1. orthorhombic InBiSr2S5 (Cmc2_1): DFT-r2SCAN average volume per atom 25 Å³/atom
2. monoclinic Pb4SrBaTe6 (C2/m): DFT-PBEsol compression modulus 40 GPa
3. cubic Ir4YMg (F-43m): rVV10 average volume per atom 18 Å³/atom
4. L12 Ni3Ge (Pm-3m), -3% biaxial strain in the (111) plane: MS-PBEl (remark: doubtful: the average over energy may be far from the value at the Fermi level itself, and can even change the other way) D(E) averaged from about 0.2 eV below to about 0.2 eV above EF 0.561 states/eV per atom
5. trigonal Pb3SnCs4Sb4 (P3m1): DFT-r2SCAN harmonic average of the effective mass of holes over crystal directions 0.285 m0, maximum phonon frequency at Γ (simulation cell) 150.5 cm-1, mixing enthalpy with respect to P3m1 CsSnSb and P3m1 CsPbSb 0.653 meV atom⁻¹
6. cubic BiSnAu (F-43m): DFT-PBEsol (remark: without LO-TO splitting) highest-frequency Γ mode without LO–TO splitting 95 cm-1
7. Heusler SnRu2Zr, ε_biax = +1% in the (001) plane: HISS (remark: doubtful) calculated band gap 0.7 eV
8. tetragonal Ga4BAs5 (I-4m2), uniaxial strain ε = +2% along [100]: DFT-PBEsol (remark: without LO-TO splitting) highest-frequency Γ mode without LO–TO splitting 559 cm-1